First-principles data

compound & space group & case & theory & remark & electron affinity [eV] \\
\hline
BaHfS3 & R-3c & (10-10) surface, 8.1 Å film & HSEsol & - & 3.93 \\
CuFe2S3 (010) & Pnma, orthorhombic & 4.8 Å thick & HISS & doubtful & 5.27 \\
2H-cadmium(II) iodide & P-3m1, trigonal & 2D sheet, 1-layer slab & DFT (r2SCAN) & - & 3.72 \\
Ga5AlP4As2 (010) & Cm, monoclinic & 11.7 Å thick & r²SCAN+D3(BJ)-ATM & - & 4.16 \\
NaSmTe2 (11-20) & R-3m, rhombohedral & 4.5 Å thick & DFT (r2SCAN) & - & 5.07 \\
LiSnBr3 (11-20) & R3c, rhombohedral & 14.4 Å thick & hybrid DFT (HSE06) & - & 3.40 \\
Cs2SnBrI3 (100) & Immm, orthorhombic & 14.4 Å thick & AM05 & - & 3.02 \\
Hf3S2SeTe3 & R3, rhombohedral & 2D sheet, 1-layer slab & HSE06+D3(BJ) & doubtful: this k-mesh is coarse for a metal & 4.56 \\
Cs2CaCl2I2 (100) & I4/mmm, tetragonal & 5.4 Å thick & HSE03 & - & 1.45 \\
ordered SnS0.2Se0.8 (110) & C2/m, monoclinic & 7.9 Å thick & hybrid DFT (HSE06) & - & 3.66 \\
LiBaBi (100) & P4/nmm, tetragonal & 14.9 Å thick & HISS & - & 1.78 \\
Cu2GeO3 (010) & Cc, monoclinic & 10.6 Å thick & DFT (r2SCAN) & - & 5.56 \\
In2PBi & I-42d & (110) surface, 4.5 Å film & DFT (PBEsol) & - & 3.57 \\
BiAsSe3 & - & neutral Se vacancy (next to 3 Bi) in a sheet, 45-atom simulation cell & DFT (PBEsol) & doubtful & 4.85 \\
disodium peroxide (010) & Immm, orthorhombic & 19.4 Å thick & DFT (PBEsol) & - & 2.23 \\
ordered Cd0.2Zn0.8S (100) & Imm2, orthorhombic & 7.7 Å thick & DFT (LDA) & - & 4.21 \\